DFT results

Crystal, Case, Functional, Remark, Result
hydroxylated m-ZrO2(-111) slab with 4.5 bridge-bonded OH per nm² of surface, "Cl atom (bonded to B, and to Zr of the surface; one of 2 alike) of intact adsorbed BCl3, adsorbed at a surface density of 0.75 × 10¹⁴ per cm²", PBEsol ΔSCF on r2SCAN+rVV10 geometries, "its lab check passed, but had no case like this; a bond of the surface opens", "Cl 2p3/2 BE (vs. E_vac of the adsorbate-free surface, one-point calibration to experiment) 204.47 eV"
clean surface of HfO2 in the amorphous phase, "Cl atom (bonded to Hf of the surface) of reacted SiMe3Cl (split into C3H9Si (on O) and Cl (on Hf)), adsorbed at a surface density of 0.84 × 10¹⁴ per cm²", PBEsol ΔSCF on r2SCAN+rVV10 geometries, "its lab check passed, but had no case like this; one small patch, and a learned potential made the glass; other products may be lower", "Cl 2p3/2 BE (vs. E_vac of the adsorbate-free surface, one-point calibration to experiment) 203.62 eV"
α-cristobalite SiO2(101) with 4.9 single silanols per nm², "Cl atom (in Cl3HW; bonded to W; Cl-W 2.32 Å; one of 2 alike) of the adsorbed product of the step O-WCl4* + AlHMe2 → O-WHCl3* + AlMe2Cl (earlier: WCl5 binds at O-H and loses Cl as HCl), coverage 0.61 per nm²", PBEsol ΔSCF on r2SCAN+rVV10 geometries, "its lab check passed, but had no case like this; the product may have lower forms", "Cl 2p3/2 BE (vs. E_vac of the adsorbate-free surface, one-point calibration to experiment) 204.16 eV"
hydroxylated anatase TiO2 (001) facet with 4.7 singly coordinated OH groups per nm², "Cl atom (in Cl5Si2; bonded to Si; one of 5 alike) of the adsorbed product of the step O-H* + Si2Cl6 → O-Si(SiCl3)Cl2* + HCl (SiCl3 = trichlorosilyl), adsorbed at a surface density of 0.78 × 10¹⁴ per cm²", HSE06 ΔSCF on r2SCAN+rVV10 geometries, "its lab check passed, but had no case like this; the real surface's full reconstruction is left out; the product may have lower forms", "Cl 2p3/2 BE (vs. E_vac of the adsorbate-free surface, one-point calibration to experiment) 205.34 eV"
bare Ni(111), "Cl atom (bonded to 3 Ni of the surface) of the adsorbed product of the step MoCl5 → MoCl4* + Cl*, coverage 1.20 per nm²", PBEsol ΔSCF on r2SCAN+rVV10 geometries, "its lab check passed, but had no case like this; the product may have lower forms", "EB(Cl 2p3/2) (EF = 0, calibrated to one experimental line) 198.51 eV"
"ZnO(10-10) (wurtzite), fluorinated, 11.9 F per square nanometre", "Cl atom (bonded to 2 Zn of the surface) of reacted AlMe2Cl (split into C2H6Al (on F, O and Zn) and Cl (on Zn)), adsorbed at a surface density of 0.75 × 10¹⁴ per cm²", HSE06 ΔSCF on r2SCAN+rVV10 geometries, "its lab check passed, but had no case like this; the surface is metastable, as it has a lower form; other products may be lower", "Cl 2p3/2 BE (vs. E_vac of the adsorbate-free surface, one-point calibration to experiment) 205.53 eV"
hydroxylated β-Ga2O3(010) surface with 5.8 terminal and 5.8 bridging OH groups per nm², "Cl atom (in AlCl2; bonded to Al) of the adsorbed product of the step O-H* + AlCl3 → O-AlCl2* + HCl, adsorbed at a surface density of 0.73 × 10¹⁴ per cm²", r2SCAN ΔSCF on r2SCAN+rVV10 geometries, "its lab check passed, but had no case like this; the product may have lower forms", "Cl 2p3/2 BE (vs. E_vac of the adsorbate-free surface, one-point calibration to experiment) 203.34 eV"
hydroxyl-terminated hexagonal La2O3(0001) with a surface OH density of 10.0 nm⁻², "Cl atom (bonded to 3 La of the surface; accepting an H bond from O) of reacted SiHCl3 (split into Cl2HSi (on O) and Cl (on La)), adsorbed at a surface density of 0.83 × 10¹⁴ per cm²", PBEsol ΔSCF on r2SCAN+rVV10 geometries, "its lab check passed, but had no case like this; one of several forms of this termination; the surface is metastable, as it has a lower form; other products may be lower; a little less sure, as it converged slowly", "Cl 2p3/2 BE (vs. E_vac of the adsorbate-free surface, one-point calibration to experiment) 201.72 eV"
Ir(111) with one fcc-bound O atom per four top-layer Ir atoms (2×2 periodicity), "Cl atom (in Cl3MoO; bonded to Mo, and to Ir of the surface) of reacted MoOCl4 (split into Cl3MoO (on Ir and O) and Cl (on Ir)), adsorbed at a surface density of 0.98 × 10¹⁴ per cm²", r2SCAN ΔSCF on r2SCAN+rVV10 geometries, "its lab check passed, but had no case like this; other products may be lower", "EB(Cl 2p3/2) (EF = 0, calibrated to one experimental line) 198.06 eV"
pristine tungsten (110) substrate, "Cl atom (bonded to 3 W of the surface; one of 3 alike) of reacted WOCl4 (split into ClOW (on W) and 3 × Cl (on W)), adsorbed at a surface density of 0.88 × 10¹⁴ per cm²", RPBE ΔSCF on r2SCAN+rVV10 geometries, "its lab check passed, but had no case like this; other products may be lower", "EB(Cl 2p3/2) (EF = 0, calibrated to one experimental line) 199.58 eV"
0.25 ML O(hcp)/Ru(0001)-(2×2), "Cl atom (bonded to Nb, and to 2 Ru of the surface) of intact adsorbed NbCl5, adsorbed at a surface density of 0.99 × 10¹⁴ per cm²", PBEsol ΔSCF on r2SCAN+rVV10 geometries, "its lab check passed, but had no case like this", "EB(Cl 2p3/2) (EF = 0, calibrated to one experimental line) 198.86 eV"
pristine aluminum (111) substrate, "Cl atom (in Cl3Ti; bonded to Ti) of the adsorbed product of the step TiCl4 → TiCl3* + Cl*, adsorbed at a surface density of 0.91 × 10¹⁴ per cm²", RPBE ΔSCF on r2SCAN+rVV10 geometries, "its lab check passed, but had no case like this; the product may have lower forms", "EB(Cl 2p3/2) (EF = 0, calibrated to one experimental line) 198.39 eV"
"AlN(10-10), with one NH2 on each top Al and one H on each top N", "Cl atom (bonded to Mo; Cl-Mo 2.54 Å) of intact adsorbed MoO2Cl2, coverage 1.08 per nm²", HSE06 ΔSCF on r2SCAN+rVV10 geometries, "its lab check passed, but had no case like this", "Cl 2p3/2 BE (vs. E_vac of the adsorbate-free surface, one-point calibration to experiment) 202.04 eV"
pristine TiN(100), "Cl atom (bonded to Ti of the surface) of the adsorbed product of the step WCl5 → WCl4* + Cl*, adsorbed at a surface density of 0.86 × 10¹⁴ per cm²", PBEsol ΔSCF on r2SCAN+rVV10 geometries, "its lab check passed, but had no case like this; may be in another magnetic state; the product may have lower forms", "EB(Cl 2p3/2) (EF = 0, calibrated to one experimental line) 197.86 eV"
pristine rhodium (111) substrate, "Cl atom (bonded to Mo, and to 2 Rh of the surface; one of 2 alike) of intact adsorbed MoCl5, adsorbed at a surface density of 1.01 × 10¹⁴ per cm²", r2SCAN ΔSCF on r2SCAN+rVV10 geometries, "its lab check passed, but had no case like this; includes a rearrangement of the slab", "EB(Cl 2p3/2) (EF = 0, calibrated to one experimental line) 198.59 eV"
"Si0.5Ge0.5(100)-(2×1), with one Cl on each dimer atom", "surface Cl atom (bonded to Ge, and to Zn of the adsorbate; 0.1 Å above the adsorbate-free surface's top heavy atom) beside reacted ZnEt2 (split into C2H5ClZn (with Cl from the slab, on Cl) and C2H5 (on Ge)), coverage 0.82 per nm²", HSE06 ΔSCF on r2SCAN+rVV10 geometries, "its lab check passed, but had no case like this; one random arrangement of the alloy; other products may be lower", "Cl 2p3/2 BE (vs. E_vac of the adsorbate-free surface, one-point calibration to experiment) 204.71 eV"
"zinc-blende ZnS(110) at 1 ML H2S (one per top Zn), a third of it split into SH and H", "Cl atom (in Cl3Ti; bonded to Ti; one of 3 alike) of the adsorbed product of the step S-H* + TiCl4 → S-TiCl3* + HCl, adsorbed at a surface density of 0.82 × 10¹⁴ per cm²", r2SCAN ΔSCF on r2SCAN+rVV10 geometries, "its lab check passed, but had no case like this; the surface is metastable, as it has a lower form; the product may have lower forms", "Cl 2p3/2 BE (vs. E_vac of the adsorbate-free surface, one-point calibration to experiment) 203.89 eV"
"MgO(111) (hydroxylated, bridging OH: 13.1 nm⁻²)", "Cl atom (in Cl3Ti; bonded to Ti; accepting an H bond from O; Cl-Ti 2.29 Å; one of 2 alike) of the adsorbed product of the step O-H* + TiCl4 → O-TiCl3* + HCl, adsorbed at a surface density of 1.09 × 10¹⁴ per cm²", HSE06 ΔSCF on r2SCAN+rVV10 geometries, "its lab check passed, but had no case like this; the product may have lower forms", "Cl 2p3/2 BE (vs. E_vac of the adsorbate-free surface, one-point calibration to experiment) 201.05 eV"
bare β-Si3N4(10-10), "Cl atom (bonded to Hf, and to Si of the surface; one of 2 alike) of intact adsorbed HfCl4, coverage 0.76 per nm²", r2SCAN ΔSCF on r2SCAN+rVV10 geometries, "its lab check passed, but had no case like this; partly dissociated, with a bond stretched by over 18%; at best metastable, as a reacted form is lower", "Cl 2p3/2 BE (vs. E_vac of the adsorbate-free surface, one-point calibration to experiment) 206.21 eV"
pristine copper (100) substrate, "Cl atom (bonded to B, and to 2 Cu of the surface) of intact adsorbed BCl3, adsorbed at a surface density of 0.99 × 10¹⁴ per cm²", RPBE ΔSCF on r2SCAN+rVV10 geometries, "its lab check passed, but had no case like this", "EB(Cl 2p3/2) (EF = 0, calibrated to one experimental line) 199.51 eV"
"Si(111), with one OH on each top Si atom", "Cl atom (in Cl2MoO2; bonded to Mo; one of 2 alike) of reacted MoO2Cl2 (split into Cl2MoO (on O) and O (on Si)), coverage 0.87 per nm²", PBEsol ΔSCF on r2SCAN+rVV10 geometries, "its lab check passed, but had no case like this; an idealized termination; other products may be lower", "Cl 2p3/2 BE (vs. E_vac of the adsorbate-free surface, one-point calibration to experiment) 202.37 eV"
non-crystalline Al2O3 carrying 7.2 fluorine atoms per nm² of surface, "Cl atom (bonded to Al of the surface) of reacted SiHCl3 (split into Cl2HSi (on O) and Cl (on Al)), adsorbed at a surface density of 0.90 × 10¹⁴ per cm²", PBEsol ΔSCF on r2SCAN+rVV10 geometries, "its lab check passed, but had no case like this; one small patch, and a learned potential made the glass; the surface is metastable, as it has a lower form; other products may be lower", "Cl 2p3/2 BE (vs. E_vac of the adsorbate-free surface, one-point calibration to experiment) 204.74 eV"